compound & symmetry & system & functional & remark & result \\
\hline
monoclinic Ga₂O₃ & - & interstitial nitrogen, neutral defect, S = 1/2, directionally averaged & HSE06 (partly with r2SCAN force constants) + T-matrix and Boltzmann transport & the same calculation in r2SCAN missed its lab check; leaves out scattering by the defect's spin or reorientation & phonon thermal conductivity at 300 K and a defect density of 1 × 10¹⁷ cm⁻³ 16.2 W/(m K); phonon thermal conductivity at 300 K and a defect density of 1 × 10¹⁸ cm⁻³ 16.2 W/(m K); lattice thermal conductivity at 300 K for a defect concentration of 1 × 10¹⁹ cm⁻³ 16.0 W/(m K); κ_ph (T = 300 K, N_def = 1 × 10²⁰ cm⁻³) 14.6 W/(m K); k_L (300 K, defect conc. 1e21 cm⁻³) 9.55 W/(m K) \\
α-GaN & - & indium-for-gallium substitution neighboring a fluorine-for-nitrogen substitution, charge +2, Cs symmetry, atom: the defect's F, with 3 Ga and 1 In as neighbours & HSE06 at r2SCAN's lattice & - & highest local vibrational mode (LVM) frequency with only this atom allowed to move (72-site supercell, single-k-point sampling) 295 cm-1 \\
amorphous In-Zn oxide (In:Zn = 5:1) & - & O atom (bonded to 3 In; 2.73 Å from the defect) at two interstitial H from a split H2 (charge 0; as one H on metal and a hydroxyl; the metals nearest to either H are In at 1.8 Å, Zn at 2.3 Å, In at 2.6 Å, In at 2.8 Å and In at 3.2 Å) & r²SCAN & such values missed their lab check; a learned potential made the glass & ¹⁷O quadrupole coupling constant (C_Q) 3.18 MHz; EFG tensor asymmetry 0.58 \\
C₂H₂* → CHC* + H* step on the (001) face of Al/Cu-terminated η2-CuAl, indexed with b < c < a & - & - & rev-vdW-DF2 & not checked against measurements & reaction energy relative to isolated adsorbed species, without coadsorbate interactions 0.93 eV \\
layered hexagonal (held flat) AlN with Si on 6.25% of the cation sites and compensating vacancies on 2.08% of the cation sites & - & clamped to the wurtzite phase's (0001) plane at -3% biaxial strain, one quasi-random Al44Si3N48 cell & DFT-LDA & not checked against measurements & energy relative to the wz film 617.9 meV per formula unit \\
Si₂N₂O & Cmc2₁ & chromium-for-silicon substitution, charge -2, spin 2, about C1 symmetry, nucleus: Si with 1 O at 1.64 Å and 3 N at 1.65 to 1.74 Å, 2.97 Å from the atom with the most spin & PBEsol on HSE06 geometries & the isotropic part lacks core polarization & isotropic hyperfine interaction with the ²⁹Si nucleus -6.32 MHz; A_dip(²⁹Si) (A∥ = A_iso + 2A_dip) -0.45 MHz \\
clean silicon (001) 2×1 surface with SB steps of the rebonded type & - & reaction Ge2H6(g) → Ge2H5* + H* (dissociative adsorption) at the two atoms of the upper terrace's last dimer (bare Si and bare Si), cell cross-section 4.73 nm² parallel to the surface & r2SCAN+rVV10 & the steps were kept buckled, though a level form with spins is lower in some methods & d(Ge–Si) at the TS (bond formed) 3.03 Å; d(H–Si) at the TS (bond formed) 1.59 Å; R(Ge-H) in the transition-state geometry, bond broken 1.82 Å; ν_i(TS), lower bound 136 cm-1 \\
cubic SrTiO₃ & - & cadmium-for-strontium substitution, μ_i = μ_i(pure element) for every species & r2SCAN with HSE06 band edges & not checked against measurements & defect formation energy E^f for a mid-gap Fermi level 5.24 eV; most stable charge state with the Fermi level at midgap 0.00 e \\
single adatom of Nb at a step of type A (square microfacet) on Os(0001) & - & - & transition-state theory on RPBE with r2SCAN+rVV10's prefactor & the same calculation in r2SCAN+rVV10 missed its lab check on barriers & hopping rate per path for step descent at 25 °C 0.00040 s⁻¹; hopping rate per path for step descent at 100 °C 0.62 s⁻¹; hopping rate per path for step descent at 250 °C 2700 s⁻¹; hopping rate per path for step descent at 400 °C 280000 s⁻¹ \\
elementary step SiI₃N(CH₃)₂* → SiI₂N(CH₃)₂* + I* at the Si/Ti-terminated (0001) surface of Ti₅Si₃ & - & - & RPBE//rev-vdW-DF2 & the program warned about an electronic state; it probably has a faster way to split; the saddle is mainly another motion than the bond's breaking & E_a from the adsorbed reactant 0.07 eV; transition-state level on the energy profile, with the gas-phase reactant as zero -0.15 eV \\
cubic ZnS & - & vacancy on the zinc sublattice neighboring a chlorine-for-sulfur substitution, charge -1, atom: Cl with 3 Zn at 2.44 Å, part of the defect & r2SCAN ΔSCF & such values missed their lab check, which had only other elements & Cl 2p core-level binding energy shift relative to substitutional Cl on the S site in charge state +1 -1.04 eV; initial-state contribution to the Cl 2p core-level shift relative to substitutional Cl on the S site in charge state +1 -1.15 eV; core-hole screening contribution to the Cl 2p binding-energy shift with respect to substitutional Cl_S with charge +1 0.11 eV \\
lanthanum and tantalum co-doped ZrO₂, monoclinic P21/c polymorph, 6.25% and 6.25% of cation sites respectively & - & Zr₂₈La₂Ta₂O₆₄ SQS supercell, one configuration, matched to the polar phase's (001) plane at -2% biaxial strain, own lowest-energy orientation & r²SCAN & not checked against measurements & relative energy with respect to the ferroelectric Pca2_1 film -23.2 meV per formula unit \\
Al₂O₃ on arsenic-terminated (001) GaAs & - & As dangling bond (backed by two Ga and one Al) (charge +1; 1.0 Å into the GaAs from the interface; nearest its centre are As at 0.0 Å, As at 2.5 Å and Ga at 2.5 Å) in a stack & PBEsol on HSE06 geometries & atoms' shifts narrowly missed their lab check; one small model of the interface & defect-induced As 3d core-level binding-energy shift without final-state effects, for an individual atom 0.0 Å from the defect centre 0.68 eV; defect-induced As 3d core-level binding-energy shift without final-state effects, for an individual atom 2.5 Å from the defect centre 1.14 eV; defect-induced Ga 2p core-level binding energy shift (initial-state approximation, mean of 2 atoms at 2.5 Å from the defect centre) 0.24 eV; defect-induced Al 2p core-level binding-energy shift without final-state effects, for an individual atom 2.8 Å from the defect centre 0.20 eV; defect-induced O 1s core-level binding-energy shift without final-state effects, for an individual atom 3.2 Å from the defect centre 0.19 eV; defect-induced O 1s core-level binding-energy shift without final-state effects, for an individual atom 3.3 Å from the defect centre 0.21 eV \\
PtAl₂ & Fm3̄m & copper-for-aluminum substitution & PBEsol on r2SCAN geometries & not checked against measurements & solution energy of Cu relative to bulk Cu and bulk Al 1.41 eV \\
orthorhombic (Pca2_1) Hf₀.₅Zr₀.₅O₂(001) ferroelectric capacitor with Mo(110) electrodes at zero bias & - & 8 cation planes thick, ordered alloy, bcc Mo strained to fit the film, abrupt single-domain model, polarization relative to cubic fluorite, Ti replacing the metal in the top electrode's first plane, P pointing toward the top interface & r2SCAN+rVV10 & not checked against measurements; a band edge is near the Fermi level in r2SCAN+rVV10, so carriers may spill into the film & normal component of the electric field within the film (negative if directed against the polarisation) -6.5 MV/cm \\
SiO2 on Si(001) & - & Si dangling bond (backed by three Si, a centre of the Pb family) near the interface, 0.9 Å into the Si from interface 1, total charge 0, reaction: Si-H + HF → Si-F + H2 & r2SCAN+rVV10 & one path at one site in one model; not checked against measurements & E(initial) w.r.t. isolated passivated site (q = 0) + gas-phase HF -0.19 eV; energy of the transition state with respect to a lone neutral passivated site and a free HF molecule 1.23 eV; ΔE of the final state (reference: passivated site alone at q = 0 and free HF) -1.00 eV; reaction energy for infinitely separated reactants and products -1.00 eV \\